* tetragonal CsRbMg₂Sb₂ [P4mm], neutral cesium-site vacancy, 24-atom cell, from the pure elements: PBEsol ΔE_f 1.87 eV
* triclinic ordered GaP₀.₅Sb₀.₅ [P1], neutral gallium self-interstitial, 24-atom cell, from the pure elements: HSE06 (remark: doubtful: it includes the strain energy of another functional's geometry) ΔE_f 2.73 eV
* hexagonal ScNi₂Si [P6₃/mmc], neutral silicon on the nickel site, 32-atom cell, from the pure elements: MACE-MPA-0 (machine-learned potential) ΔE_f 0.33 eV
* trigonal Ru₂CoNi₃Al₆ [P3m1], neutral nickel-site vacancy (site 1 of 3), 36-atom cell, from the pure elements: r2SCAN ΔE_f 0.79 eV